First-principles data

Formula, Space group, System, Functional, Remark, Result
CoPtF6, P-31c, "neutral Co interstitial, 48-atom cell, from the pure elements", DFT (r2SCAN), doubtful, formation energy 0.69 eV
Zr2PdAl3, R-3m, "Hf_Zr, 1 in 8", DFT (r2SCAN), -, density of states within about 0.4 eV of the Fermi level 0.791 states/eV per atom
ThZrTiO6, Cm, -, DFT-PBEsol, doubtful, mean electron effective mass 3.24 m_e
YZn2Sn2, Cmcm, "(001) surface, 6.5 Å film", optPBE-vdW, doubtful, density of states within about 0.2 eV of the Fermi level 0.693 states/eV per atom